First-principles data

| Crystal | Case | Functional | Remark | Result |
|---|---|---|---|---|
| adsorbed WF6 on α-quartz SiO2(0001) carrying 9.7 F per square nanometre | coverage 0.70 per nm², intact | HSE06-D3//r²SCAN+rVV10 | not checked against measurements | E_ads (negative for stable adsorption) -0.28 eV |
| H2 on Al/Ir-terminated IrAl(110) in the presence of preadsorbed chlorine (8.8 × 10¹⁴ atoms/cm²) | 1.02 nm² cell | rev-vdW-DF2 | this method missed its lab check on clean surfaces | adsorption energy (negative values indicate binding) -0.05 eV |
| O-deficient site (V_O) with added Se close to the a-SiO2/a-InGaZnO4 interface | 1.3 Å into the amorphous InGaZnO4 from interface 1 | HISS | one site in one model; the glass itself may hold the carrier; includes a wider rearrangement of the stack; the same calculation in HSE06 missed its lab check | Fermi level above the amorphous InGaZnO4 VBM at which charge states +2 and 0 have equal formation energy 2.60 eV |
| reaction AlFI* → AlI* + F* on Al-terminated D023-ZrAl3(110) | - | rev-vdW-DF2 | this method missed its lab check | activation energy (Ea) relative to the adsorbed reactant state 0.50 eV |